crystal, space group, functional, L* (CIELAB colour), CIE a*, colour coordinate b*, chroma C*
LaHfPd2, P4/mmm, r2SCAN, 74, 2, 6, 6